Simulation summary

a Si vacancy with added 3 H near the interface of SiO2 on Si(001) (model 3) (at a depth of 3.4 Å in the Si from interface 1) was studied in HSE (remark: one site in one model; this method missed its lab check), where its isotropic HFCC (29Si) of the atom with the largest spin population, charge state 0 equals -295.3 MHz.